At the r2SCAN meta-GGA level, Co4Ga3Al in P4/mmm shows a N(EF) of 0.30 per eV per atom.

According to r2SCAN meta-GGA, intermetallic MgPd4Ga2Al in R-3m, no. 166 has a N(EF) of 0.30 per eV per atom.

According to r2SCAN meta-GGA, VW3Mo4 in Pmmm has a N(EF) of 0.47 per eV per atom.

At the r2SCAN meta-GGA level, intermetallic V6WCo in Pm-3, no. 200 shows a N(EF) of 1.11 per eV per atom.

At the r2SCAN meta-GGA level, Sc4IrCl4 in C2/c shows a N(EF) of 0.41 per eV per atom.

At the r2SCAN meta-GGA level, intermetallic AgAu6Al in P4/mmm, no. 123 shows a N(EF) of 0.30 per eV per atom.

At the r2SCAN meta-GGA level, V2Pd9Te (vanadium palladium telluride) in P4/mmm, no. 123 shows a N(EF) of 0.57 per eV per atom.

At the r2SCAN meta-GGA level, intermetallic Ti3Ni4Ga in P4/mmm, no. 123 shows a N(EF) of 0.97 per eV per atom.

According to r2SCAN meta-GGA, intermetallic ScPd6In5 in Cmmm, no. 65 has a N(EF) of 0.33 per eV per atom.

According to r2SCAN meta-GGA, Li3Pu2ZrS6 (lithium plutonium zirconium sulfide) in C2/m, no. 12 has a N(EF) of 0.40 per eV per atom.

At the r²SCAN+rVV10 level, CaScSb in P4/nmm shows a N(EF) of 0.24 per eV per atom.

At the r2SCAN meta-GGA level, SrRhPF in P4/nmm, no. 129 shows a N(EF) of 0.31 per eV per atom.

At the r2SCAN meta-GGA level, Mg3AuAl3Si2 in P-62m shows a N(EF) of 0.21 per eV per atom.

According to r2SCAN meta-GGA, intermetallic Ta5Mo4Cr in P4/mmm, no. 123 has a N(EF) of 0.69 per eV per atom.

According to r2SCAN meta-GGA, Ca2Pd3Ge4Si in P-4m2 has a N(EF) of 0.36 per eV per atom.

According to r²SCAN+rVV10, CsBeP (cesium beryllium phosphide) in P4/nmm, no. 129 has a N(EF) of 0.33 per eV per atom.

At the r2SCAN meta-GGA level, intermetallic La3Ga2Sn3 in Cmcm, no. 63 shows a N(EF) of 0.32 per eV per atom.

At the r2SCAN meta-GGA level, LaYNi2B2N2 in P4mm, no. 99 shows a N(EF) of 0.41 per eV per atom.

At the r2SCAN meta-GGA level, Mg2Au5Ge (magnesium gold germanide) in Cmmm, no. 65 shows a N(EF) of 0.26 per eV per atom.

At the r2SCAN meta-GGA level, intermetallic Y8Ru3Au2 in Cmmm, no. 65 shows a N(EF) of 0.68 per eV per atom.

At the r2SCAN meta-GGA level, Ta5VSb2 (tantalum vanadium antimonide) in P-4m2, no. 115 shows a N(EF) of 0.33 per eV per atom.

According to r²SCAN+rVV10, Bi3SbTe2 in C2/c has a N(EF) of 0.64 per eV per atom.

At the r2SCAN meta-GGA level, intermetallic CaMg2Zn2In2 in R-3m, no. 166 shows a N(EF) of 0.29 per eV per atom.

According to r2SCAN meta-GGA, IrCuZn in P3m1 has a N(EF) of 0.57 per eV per atom.